{"formula": "monoclinic hafnium(IV) oxide", "case": "F substitutional on O neighboring the N interstitial, charge +1, spin 1/2, on the O site with 3 Hf at a mean 2.08 Å, about C1 symmetry, nucleus: O with 4 Hf at 2.13 to 2.27 Å, 2.77 Å from the atom with the most spin", "xc": "DFT-HSE06", "remark": "this charge is never the stable one", "¹⁷O A-tensor eigenvalue of smallest magnitude [MHz]": -9.68, "¹⁷O principal hyperfine coupling constant (middle by magnitude) [MHz]": -9.72, "¹⁷O A-tensor eigenvalue of largest magnitude [MHz]": -23.3, "A_iso^core(¹⁷O) [MHz]": 3.44}
{"formula": "quartz (silicon(IV) oxide)", "sg": "P3_221", "case": "Si vacancy defect neighboring the H interstitial, charge -2, spin 1/2, about C1 symmetry, nucleus: O with 2 Si at 1.58 to 1.87 Å, 2.3 Å from the atom with the most spin", "xc": "DFT-HSE06", "¹⁷O A-tensor eigenvalue of smallest magnitude [MHz]": -49.5, "¹⁷O principal hyperfine coupling constant (middle by magnitude) [MHz]": -49.6, "¹⁷O A-tensor eigenvalue of largest magnitude [MHz]": -86.1, "A_iso^core(¹⁷O) [MHz]": 8.94}